## YbCoB5O10 [#14]
r2SCAN+U results
electron occupation of the 2p subshell per boron atom: 1.1
centroid of the occupied B 2p PDOS (E_VBM = 0): -5.75 eV
electron occupation of the 2p subshell per oxygen atom: 4.9
centroid of the occupied O 2p PDOS (E_VBM = 0): -3.61 eV

## CaIrZnGa [#38], iridium-193 Mössbauer spectra
r²SCAN results
average isomer shift relative to Ir metal: 0.91 mm/s

## Mg5Rh2 [P63/mmc]
r²SCAN results
real part ε1 of the complex permittivity for 633 nm light: -7.6
imaginary part of the dielectric function at 633 nm: 17

## Sc2Ni21B6 [#225]
r²SCAN results
density of electronic states at εF: 0.51 per eV per atom

## AgSe2 [#205]
r²SCAN results
atomic volume: 23 Å³ per atom

## Cs2NpPu2S6 [#12]
r2SCAN+rVV10 results
me* along b: 1.4 m0
electron effective mass me* along the a direction: 4.0 m0

## SbAsTe3 [Pnma]
r2SCAN+rVV10 results
main component Vzz of the EFG tensor at Sb: -15.7 ×10²¹ V/m²
quadrupole asymmetry parameter for antimony: 0.31
abs(CQ) for Sb: 206 MHz
highest Sb NQR frequency: 60.8 MHz
main component Vzz of the EFG tensor at As: -2.56 ×10²¹ V/m²
quadrupole asymmetry parameter for arsenic: 0.73

## Li2CdGeF8 [#65]
r²SCAN results
hull distance: 68 meV atom⁻¹
atomization energy per atom: 4.04 eV per atom
ρ: 4.19 g/cc